* clean m-HfO2(001), surface O atom (bonded to 2 Hf, and to Si of the adsorbate; level with the adsorbate-free surface's top heavy atom) beside reacted Si2H6 (split into H5Si2 (on Hf and O) and H (on Hf)), surface coverage 0.95 nm⁻²: r2SCAN on r2SCAN+rVV10 geometries (remark: the surface is metastable, as it has a lower form; other products may be lower) ground-state Bader charge of O -1.51 e, Bader charge of O with the core hole (hole charge included) -0.89 e